When the Nb₃BN(2-1-16) surface (#148) is calculated with r²SCAN, the surface energy is 2.53 J/m². When CsSrSb (P4/nmm) (temperature: 300) is calculated with Boltzmann equation in PET-MAD, on a structure that the potential relaxed and DFT didn't, the mean lattice thermal conductivity at 300 K by the Boltzmann equation in a learned potential is 1.29 W/(m K), the lattice thermal conductivity in its best direction at 300 K by the Boltzmann equation in a learned potential is 1.51 W/(m K), the lattice thermal conductivity in its worst direction at 300 K by the Boltzmann equation in a learned potential is 0.83 W/(m K), the ratio of the best direction's lattice thermal conductivity to the worst's at 300 K by the Boltzmann equation in a learned potential is 1.83, the mean lattice thermal conductivity with one isotope of each element at 300 K by the Boltzmann equation in a learned potential is 1.29 W/(m K) and the mean width of the phonons, as a share of their frequency, at 300 K by the Boltzmann equation in a learned potential is 2.00 %. When Cs₂PbSi (#120) is calculated with r²SCAN, the net magnetic moment is 0.00 μB per atom. We ran r²SCAN on CuAu2TaTe4 (P-42c) and found that its shear modulus is 19 GPa and its Young's modulus is 47 GPa. When CaCu3V4O12 (R-3) is calculated with r2SCAN+U, the formation energy is -2.11 eV per atom. When Na₄Al₄Si₁₉ (#217) is calculated with r²SCAN, the formation energy is 0.03 eV per atom. We ran r²SCAN on Fe8Co3Ni (P4/mmm) and found that its net magnetic moment is 2.39 μB per atom. We ran r²SCAN on Be2VN3 (Cmc21) and found that its formation energy is -1.08 eV per atom. When KAl3SnBiSb3 (P3m1) is calculated with HSE, the calculated least direct gap is 0.78 eV. When ZnBeTe2 (I-42d) is calculated with HSE06+D3, the formation energy is -0.48 eV per atom. We ran r²SCAN on CrMnSi4 (C222) (remark: the magnetic order is undecided) and found that its net magnetic moment is 0.17 μB per atom. When Zn₂SnSeSCl₄ (#54) is calculated with an independent-particle absorption spectrum (r2SCAN+rVV10, shifted to HSE06's gap), the calculated height of the onset of absorption above the band gap is 0.30 eV, the birefringence at 589 nm is 0.001 and the refractive index at 589 nm is 2.13. When PMW (#62) is calculated with r²SCAN, the net magnetic moment is 0.00 μB per atom. When Cu₃TaTe₂Se₂ (#216) (temperature: 300) is calculated with Boltzmann equation in PET-MAD, on a structure that the potential relaxed and DFT didn't, the mean lattice thermal conductivity at 300 K by the Boltzmann equation in a learned potential is 4.54 W/(m K), the lattice thermal conductivity in its best direction at 300 K by the Boltzmann equation in a learned potential is 4.54 W/(m K), the lattice thermal conductivity in its worst direction at 300 K by the Boltzmann equation in a learned potential is 4.54 W/(m K), the ratio of the best direction's lattice thermal conductivity to the worst's at 300 K by the Boltzmann equation in a learned potential is 1.00, the mean lattice thermal conductivity with one isotope of each element at 300 K by the Boltzmann equation in a learned potential is 4.59 W/(m K) and the mean width of the phonons, as a share of their frequency, at 300 K by the Boltzmann equation in a learned potential is 1.91 %. We ran r2SCAN+rVV10 on MgCd₇Te₈ (#216) and found that its net magnetic moment is 0.00 μB per atom. We ran r2SCAN+rVV10 on SrPbS₂ (#123) and found that its net magnetic moment is 0.00 μB per atom. When Na₄YSb₃Se₈ (#166) is calculated with r²SCAN, the volume is 25.8 Å³ per atom. When Ni5Zn3 (Cmmm) is calculated with r²SCAN, the largest atomic moment is 0.44 μB, the magnetisation is 0.14 T, the size of the spin polarisation at Fermi level is 51 % and the lead of parallel spins over the best other order is 40 meV per magnetic atom. We ran TASK on MgSe (P63/mmc) and found that its calculated excess of the least direct gap over the band gap in TASK is 0.67 eV. When MgNb₂Ru₄Sn (#166) is calculated with r²SCAN, the net magnetic moment is 0.00 μB per atom. We ran r²SCAN on Ta3WO (P4/mmm) and found that its bulk modulus is 256 GPa. We ran r²SCAN on Be₂PN₃ (#62) and found that its bulk modulus is 223 GPa. We ran a calculation of effective masses (r2SCAN on HSE06's structure, without spin-orbit coupling) on Li₂CdPO₃N (#31) and found that its holes' distance to the next band at their edge is 0.00 eV. When Re₃C (#167) is calculated with r²SCAN, the formation energy is 0.19 eV per atom.